First-principles data

PBE+U predicts that Cu2FCl (space group P4/mmm) has an atomic volume of 14 Å3/atom.
GFN1-xTB (tight binding) predicts that GeSi2C2 (space group R3m) (+0.8% biaxial strain in the (0001) plane) has a computed electronic band gap of 0.0 eV.
DFT (LDA) predicts that Rh3Co7 (space group P3m1) (ε_biax = +1% in the (0001) plane) has a total magnetic moment per atom of 1.2 μB/atom.
DFT-PBEsol gives a sheet of CoCrS2I2 (on the lattice of CoCrS2Br2) a total magnetic moment per atom of 0.5 μB/atom.
HSE06@PBE gives WMo3S8 (space group P-6m2) ((0001)-plane biaxial strain: +2%, cell clamped out of plane) a computed electronic band gap of 1.2 eV.
DFT-r2SCAN predicts that CuInC2O6 (space group R-3) (at 4.5 gigapascals) has an atomic volume of 10 Å3/atom.
DFT-r2SCAN gives Al2PSb (space group R3m) an atomic volume of 25 Å3/atom.
DFT-PBEsol gives MgCd2ZnO4 (space group P3m1) a lattice constant a of 3.388 angstrom, a c of 11.25 angstrom, a crystal density of 5.619 g/cm^3 and a ⟨dNN⟩ of 2.022 angstrom.
DFT (LDA) predicts that Sn4C3Ge (space group P-43m) has an E_form of 0.9 eV/atom.
DFT-r2SCAN predicts that BaSrMgTeO6 (space group F-43m) has a computed electronic band gap of 3.3 eV.
DFT (LDA) gives SnSiGe2O8 (space group P2/m) (+1.12% [001]/[010] shear strain) a computed electronic band gap of 2.1 eV.
DFT-PBEsol gives Ta3Al3C5 (space group P6_3/mmc) (at 15 gigapascals) an atomic volume of 10 Å3/atom.